Simulation summary

1. baddeleyite (zirconium oxide), (Sr(Zr)–Ta(Zr)) defect complex, charge 0, spin 1/2, about C1 symmetry, nucleus: Zr with 7 O at 2.04 to 2.31 Å, 3.91 Å from the atom with the most spin: HSE (remark: this charge is never the stable one; the isotropic part is numerically unsure by about 3 MHz; the isotropic part lacks core polarization) ⁹¹Zr Fermi contact term A_iso -7.25 MHz
2. ordered Hf0.5Zr0.5O2 [#7], (Y(Zr)–H(i)) defect complex, polar orthorhombic phase, Hf and Zr in alternate (001) planes, charge -1, spin 1/2, about C1 symmetry, nucleus: Zr with 7 O at 2.04 to 2.31 Å, 3.55 Å from the atom with the most spin: DD-PBE0 on HSE06 geometries (remark: hardly checked against measurements for such a metal; this charge is never the stable one; much of the isotropic part may be the PAW potential's error; the isotropic part is numerically unsure by about 3 MHz; the orbital term is left out, and may be large; the isotropic part lacks core polarization) ⁹¹Zr Fermi contact term A_iso -10.3 MHz